We ran PW91 on TaTiCN (R3m) and found that its formation enthalpy is -1.28 eV/atom.
We ran LDA on Zn2MgS3 (Cm) (Cm site ordering) and found that its formation enthalpy is -1.09 eV/atom.
We ran r2SCAN on a two-dimensional structure of Ga3TeSeS and found that its formation enthalpy is -0.60 eV/atom.
We ran PBE on NbPb2LuO6 (P4/mmm) and found that its formation enthalpy is -2.15 eV/atom.